Simulation summary

compound & space group & theory & result \\
\hline
L10 CoNi & P4/mmm & r²SCAN & nearest neighbours (Co–Co) 2.43 Å; nearest neighbours (Ni–Ni) 2.43 Å \\
Sc$_{3}$Pd$_{5}$In & #193 & r²SCAN & wavelength (dip in reflectance) 500 nm; reflectance (dip in reflectance) 39 % \\
elpasolite Cs$_{2}$LiCeCl$_{6}$ & - & HSE06 & calculated band gap 4.8 eV \\
CuInAl$_{4}$S$_{8}$ & #160 & r2SCAN shifted to the HSE06 gap & refractive index at long wavelengths 2.47; electronic permittivity 6.10; refractive index at 589 nm 2.61; birefringence at long wavelengths 0.016; birefringence at 589 nm 0.015; onset of direct absorption at 1 per μm 2.39 eV \\
double perovskite Ca$_{2}$LaNbO$_{6}$ & - & r²SCAN & electron density of states mass 1.5 m_e; effective density of conduction states at 300 K 4.5e+19 per cm³; distance to the next conduction band 0.00 eV; hole mass 3.9 m_e; hole density of states mass 5.2 m_e; effective density of valence states at 300 K 3e+20 per cm³ \\
Si2As2O7 & P-1 & r2SCAN+rVV10 & energy of formation -2.2 eV per atom \\
C$_{12}$H$_{9}$ClN$_{4}$OS & #2 & r2SCAN+rVV10 & electron mass (at 9° from [101]) 1.7 m_e; electron mass (at 16° from [1−10]) 4.2 m_e; electron mass (at 18° from [11−1]) 26 m_e \\
RbNb$_{4}$Br$_{11}$ & #51 & r2SCAN+rVV10 & calculated least direct gap 0.54 eV \\
Sc$_{2}$Ru & #139 & r²SCAN & electrons per atom (filled shells, Sc 3d) 1.8; band centre from the Fermi level (filled shells, Sc 3d) -1.95 eV; electrons per atom (filled shells, Ru 4d) 7.5; band centre from the Fermi level (filled shells, Ru 4d) -2.45 eV \\
Pt$_{3}$Cu$_{2}$Zn & #164 & r²SCAN & states at Fermi level with spin-orbit coupling 0.29 per eV per atom; cohesive energy with spin-orbit coupling 4.42 eV/atom \\
C$_{18}$H$_{18}$CuN$_{8}$O$_{16}$ & #2 & HSE06 & sizes of the largest moments within atomic spheres (Cu) 0.76 μB \\
Mn$_{2}$Pd$_{4}$GaSn & #166 & r²SCAN & quadrupole coupling size (Ga) 3.37 MHz; highest NQR line (Ga) 1.69 MHz; field gradient Vzz (Sn) -0.94 ×10²¹ V/m²; field gradient's asymmetry (Sn) 0.00 \\